Calculated properties

Formula, Space group, System, Theory, Remark, Result, experimental value
HfAuZn2, "F-43m, no. 216", -, vdW-DF3-opt2, -, cell volume per atom 16.5 Å³ per atom, -
RbBrF2, R-3m, -, HISS, -, electron effective mass m* 0.89 m_0, -
Rb4AuCl3, "Pm-3m, no. 221", -, hybrid DFT (HSE06), -, cell volume per atom 38.9 Å³ per atom, -
YRhP, "P-62m, no. 189", -, DFT (PBEsol), -, elastic modulus C33 241.1 GPa; elastic modulus C44 85.43 GPa; Poisson's ratio from the Hill-averaged bulk and shear moduli 0.335; longitudinal wave velocity of the polycrystalline aggregate 5.595 km/s; v_t (polycrystal) 2.787 km/s; Debye temperature Θ_D from the average sound velocity 365.0 K, -
lanthanum lutetium oxide, "P-6m2, no. 187", -, r2SCAN+D3(BJ), -, static dielectric constant κ 13.2, "LaLuO3 (perovskite, Pnma): static permittivity = 22 (single crystal)"
ordered MgSb1.5As0.5, "C2, no. 5", -, HSE12s, -, calculated band gap E_g 1.32 eV, -
HfNi2Si2, "I4/mmm, no. 139", -, DFT (r2SCAN), -, bulk resistivity at room temperature 12.1 uOhm cm, -
In2AlSb3, "P3m1, no. 156", -, PBEsol+D3(BJ), -, formation enthalpy 0.00 eV/atom, -
CaC2N2Se2, "C2/c, no. 15", -, DFT (PBEsol), -, "lowest optical phonon frequency at Γ (imaginary shown as negative) 41.89 cm-1; relative permittivity ε_r (electronic contribution, averaged over directions) 4.296; static refractive index n(0) averaged over directions 2.073", -
Li2ZnSiS4, I-42m, -, PET-OMAD-S (machine-learned potential), -, bulk elastic modulus 49 GPa, -
V3CrW2, "Amm2, no. 38", -, DFT (PBEsol), -, longitudinal wave velocity of the polycrystalline aggregate 5.381 km/s; v_t (polycrystal) 2.398 km/s; Debye temperature Θ_D from the average sound velocity 338.5 K, -
TiNiSi-type TiPtGe, -, -, MS2, doubtful: it includes the strain energy of another functional's geometry, formation enthalpy -0.86 eV/atom, -
B3GaAlSb5, "R3m, no. 160", -, PET-OMAD-S (machine-learned potential), -, bulk elastic modulus 72 GPa, -
Ba2N2Br, "C2/c, no. 15", -1.6% uniaxial strain along [100], DFT (PBEsol), -, cell volume per atom 23.8 Å³ per atom, -
PbGe3Si8, "P3m1, no. 156", -, DFT (PBEsol), -, calculated band gap E_g 0.00 eV, -
Ca2LiO2Br, "R-3m, no. 166", -, DFT (PBEsol), without LO-TO splitting, ω_max(Γ) 794 cm-1, -